Computed values

Task: estimate the r²SCAN result for AgBiPtS₂ [Cmc2₁].
Answer: total magnetic moment per atom 0.00 μB per atom

Q: What does r²SCAN give for Co24Ni5 [I-43m]?
A: The total magnetic moment per atom is 1.62 μB per atom.

Task: estimate the r²SCAN result for SrLa4ON4 [I4/m].
Answer: total magnetic moment per atom 0.00 μB per atom

Task: estimate the r²SCAN+rVV10 result for Hg₂CdTe₂S [Cc].
Answer: total magnetic moment per atom 0.00 μB per atom

Task: estimate the r²SCAN result for Y₅Se₃ [Pnma].
Answer: total magnetic moment per atom 0.00 μB per atom

Q: What does r²SCAN give for Y₅Re₂O₁₂ [C2/m] (remark: the magnetic order is undecided)?
A: The total magnetic moment per atom is 0.00 μB per atom.

Q: What does HSE give for ordered Mg₀.₈Zn₀.₂Se [R3m]?
A: The total magnetic moment per atom is 0.00 μB per atom.

Q: What does r²SCAN give for AcMg₉Ag₂ [I4₁/amd]?
A: The total magnetic moment per atom is 0.00 μB per atom.

Task: estimate the r²SCANh result for Be₁₅GaSi₁₆As₃₂ [I4̄].
Answer: total magnetic moment per atom 0.00 μB per atom

Task: estimate the HSE result for AuScO₂ [P6₃/mmc].
Answer: total magnetic moment per atom 0.00 μB per atom

Q: What does HSE give for PbCu₁₆Cd₇Si₈S₃₂ [Cm]?
A: The total magnetic moment per atom is 0.00 μB per atom.

Q: What does r²SCAN give for TaVC [P3m1]?
A: The total magnetic moment per atom is 0.00 μB per atom.

Task: estimate the LDA result for Y₂Ir₃Si₅ [Ibam].
Answer: total magnetic moment per atom 0.00 μB per atom

Q: What does r²SCAN+rVV10 give for LaPt₂Si₂ [P4/nmm]?
A: The total magnetic moment per atom is 0.00 μB per atom.

Q: What does r²SCAN give for RuIr₂Si₂ [P6̄m2]?
A: The total magnetic moment per atom is 0.00 μB per atom.

Q: What does r²SCAN give for Hf₂Al₄C₅ [P6₃mc]?
A: The total magnetic moment per atom is 0.00 μB per atom.

Q: What does rev-vdW-DF2 give for SnTe [Pnma]?
A: The total magnetic moment per atom is 0.00 μB per atom.

Q: What does r²SCAN give for Nb₇Te₆ [P1̄]?
A: The total magnetic moment per atom is 0.00 μB per atom.

Task: estimate the r²SCAN+rVV10 result for USnTe4 [P2/m].
Answer: total magnetic moment per atom 0.00 μB per atom

Q: What does r²SCAN+rVV10 give for CsNd₂Ag₃Te₅ [Cmcm] (remark: 4f moments left out)?
A: The total magnetic moment per atom is 0.00 μB per atom.

Q: What does r²SCAN give for Zn₂Si₂SbP₃ [C2]?
A: The total magnetic moment per atom is 0.00 μB per atom.

Q: What does BEEF-vdW give for MgAg₅Hg₂ [Pbam]?
A: The total magnetic moment per atom is 0.00 μB per atom.

Task: estimate the r²SCAN+rVV10 result for CdS₂O₆F₂ [P3̄].
Answer: total magnetic moment per atom 0.00 μB per atom

Q: What does r²SCAN+rVV10 give for příbramite (CuSbSe2) [Pnma]?
A: The total magnetic moment per atom is 0.00 μB per atom.